Calculated properties

compound; symmetry; case; method; result
potassium cyanamide (K2CN2); C2/m; at a temperature of 300 K; DFT-r2SCAN; "lattice thermal conductivity within one 100 nm grain (a) 2.8 W/(m K); lattice thermal conductivity within one 100 nm grain (b) 2.6 W/(m K); lattice thermal conductivity within one 100 nm grain (c) 3.1 W/(m K)"
NASICON-type sodium zirconium phosphate; -; at a temperature of 300 K; DFT-r2SCAN; "lattice thermal conductivity within one 100 nm grain (a) 1.9 W/(m K); lattice thermal conductivity within one 100 nm grain (b) 1.9 W/(m K)"